ωB97M-V//ωB97X-D3(BJ) gives gaseous Ru(CO)(PMe3) (name: carbonyl(trimethylphosphine)ruthenium) (remark: not checked against measurements; spin-contaminated) an anion VDE of 0.73 eV.
rev-vdW-DF2 gives the reaction SiCl2(CH3)2* → SiCl(CH3)2* + Cl* on Cu(111) (remark: this method missed its lab check) an Ea from the adsorbed reactant of 0.89 eV and an ETS relative to the gas-phase reactant of 0.47 eV.